Computed values

We ran GGA-PBEsol on a (010)-oriented surface of orthorhombic FeB4 (Pnnm) (film thickness 5.3 Å) and found that its E_surf is 4.1 J/m².

We ran GGA-PBE on the (010) surface of FeB-type TiSi (Pnma) (5.5 Å film) and found that its E_surf is 1.9 J/m².

When a (110)-oriented surface of orthorhombic TiVSi4 (F222) (film thickness 6.1 Å) is calculated with GGA-PBE, the E_surf is 2.3 J/m².

We ran SevenNet-0 (machine-learned potential) on a (100)-oriented surface of tetragonal SnO2 (P4_2/nmc) (film thickness 10.8 Å) and found that its E_surf is 0.8 J/m².

When the (11-20) surface of O3-NaCoO2 (R-3m) (5.8 Å film) is calculated with MACE-MPA-0 (machine-learned potential), the E_surf is 0.9 J/m².

We ran SevenNet-l3i5 (machine-learned potential) on a (110)-oriented surface of cubic CaHF (F-43m) (film thickness 7.7 Å) and found that its E_surf is 0.5 J/m².

When a (001)-oriented surface of body-centered tetragonal In (film thickness 4.6 Å) is calculated with PW91 (remark: doubtful: it includes the strain energy of another functional's geometry), the E_surf is 0.4 J/m². In the lab, In (I4/mmm) shows a mean surface energy of 0.63 J/m² (generally measured just below the melting point).

We ran GGA-PBE on a (101)-oriented surface of cooperite (PtS) (film thickness 12.2 Å) and found that its E_surf is 0.7 J/m².

We ran PET-MAD-S 1.6 (machine-learned potential) on a (110)-oriented surface of rock-salt NaCl (Fm-3m) (film thickness 15.8 Å) and found that its E_surf is 0.4 J/m². Experiment gives NaCl (Fm-3m) a surface energy of 0.3 J/m² (in air, splitting).

When a (110)-oriented surface of cubic MgLuYAl (F-43m) (film thickness 5.1 Å) is calculated with PET-OMat-S (machine-learned potential), the E_surf is 1.0 J/m².

When a (11-20)-oriented surface of trigonal Hg3S2Te (P3m1) (film thickness 8.8 Å) is calculated with GGA-PBEsol (remark: doubtful: it includes the strain energy of another functional's geometry), the E_surf is 0.2 J/m².

When a (110)-oriented surface of stishovite (SiO2) (P4_2/mnm) (film thickness 6.0 Å) is calculated with PET-MAD-S 1.6 (machine-learned potential), the E_surf is 1.1 J/m². Experiment gives SiO2 (amorphous) a mean surface energy of 0.26 J/m² (296 K, total surface energy (enthalpy), heat of solution).

We ran GGA-PBEsol on a (11-20)-oriented surface of trigonal HfMoCN (P3m1) (film thickness 4.5 Å) and found that its E_surf is 2.9 J/m².

When a (001)-oriented surface of cubic NiSbS (P2_13) (film thickness 11.7 Å) is calculated with r²SCAN (remark: doubtful: it includes the strain energy of another functional's geometry), the E_surf is 0.5 J/m².

When a (110)-oriented surface of chalcopyrite BeSiAs2 (film thickness 7.5 Å) is calculated with LAK (remark: doubtful: it includes the strain energy of another functional's geometry), the E_surf is 1.0 J/m².

We ran MACE-MPA-0 (machine-learned potential) on a (11-20)-oriented surface of rhombohedral In4GaP3As2 (R3m) (film thickness 8.3 Å) and found that its E_surf is 0.5 J/m².